Computed values

Task: estimate the LAK on r2SCAN geometries result for an O atom (bonded to 3 Ga; 3.75 Å from the defect) at interstitial H (charge -1; as H on metal; nearest metals Ga at 1.8 Å, In at 2.0 Å, In at 2.7 Å, Ga at 3.2 Å and In at 3.4 Å) in amorphous indium-gallium oxide (1:2 In:Ga) (remark: such values missed their lab check; a learned potential made the glass; usually not the lowest form at this charge).
Answer: quadrupole coupling C_Q of ¹⁷O 4.32 MHz

Task: estimate the HSE06 on r2SCAN geometries result for an O atom (bonded to 1 Ga and 3 Zn; 3.38 Å from the defect) at an O vacancy holding one H (charge +1; as H on metal; the missing O was bonded to 1 Ga and 2 Zn; nearest metals Ga at 1.8 Å, Zn at 1.9 Å, Zn at 2.6 Å, Zn at 3.4 Å and Ga at 3.4 Å) in amorphous Ga-Zn oxide (Ga:Zn = 1:2) (remark: such values missed their lab check; a learned potential made the glass).
Answer: quadrupole coupling C_Q of ¹⁷O -1.53 MHz

Task: estimate the HSE06 on r2SCAN geometries result for an O atom (bonded to 1 In and 2 Ga; 3.34 Å from the defect) at interstitial H (charge -1; as a hydroxyl; nearest metals Ga at 2.6 Å, Ga at 2.6 Å, Ga at 2.8 Å, Ga at 2.8 Å and In at 3.0 Å) in amorphous indium-gallium oxide (1:5 In:Ga) (remark: such values missed their lab check; a learned potential made the glass; the structure isn't a minimum in HSE06; metals trap two of the electrons, and in HSE06 such forms are almost never as stable as charge +1; includes a lasting rearrangement of the glass).
Answer: quadrupole coupling C_Q of ¹⁷O 4.99 MHz

Task: estimate the r2SCAN result for an O atom (bonded to 3 In and 1 Zn; 3.15 Å from the defect) at an O vacancy (charge 0; the missing O was bonded to 3 In; nearest metals In at 1.6 Å, In at 2.0 Å, In at 2.1 Å, Zn at 3.6 Å and Zn at 3.6 Å) in amorphous indium-zinc oxide (2:1 In:Zn) (remark: such values missed their lab check; a learned potential made the glass).
Answer: quadrupole coupling C_Q of ¹⁷O 3.63 MHz and field-gradient asymmetry η 0.11